Simulation summary

Crystal  Space group  Case  Theory  Remark  Result
Zr2VAl3  R-3m  germanium at the aluminum position (Ge_{Al}), 1 in 12  r2SCAN meta-GGA  -  substitution energy -0.2 eV
MnCo4Ge6  I-42m  tin at the germanium position (Sn_{Ge}) (4-fold site), 1 in 18  r2SCAN meta-GGA  -  density of states within about 0.4 eV of the Fermi level 0.343 states/eV per atom; spin polarisation near the Fermi level -9.89 %; net spin moment of the cell 15.01 μB; largest spin moment on one atom 4.405 μB
AuCuSi2  P2/m  neutral gold-on-silicon antisite defect (Au_{Si}), 32-atom cell  vdW-DF2  -  density of states within about 0.4 eV of the Fermi level 0.225 states/eV per atom
AcCoOsO6  P312  neutral hydrogen interstitial (H_{i}), 27-atom cell, from the pure elements  r²SCAN+rVV10  doubtful: it includes the strain energy of another functional's geometry  defect formation energy -0.6 eV
TaWMo  I4mm  (110) surface, 13.5 Å film  r2SCAN meta-GGA  -  work function 4.6 eV
Cd2ZnTe3  P1  neutral vacancy on the zinc sublattice (V_{Zn}), 36-atom cell, from the pure elements  HSE06 hybrid DFT  doubtful: it includes the strain energy of another functional's geometry  defect formation energy 3.3 eV
RhCu5Al6  Cmmm  -  optB88-vdW  -  density of states within about 0.4 eV of the Fermi level 0.186 states/eV per atom
Fe2CoPd  P4/mmm  Rh substituting for Co (14-fold site), 16.7% Rh  r2SCAN meta-GGA  -  density of states within about 0.4 eV of the Fermi level 0.590 states/eV per atom; spin polarisation near the Fermi level -61.35 %; net spin moment of the cell 48.47 μB; largest spin moment on one atom 3.225 μB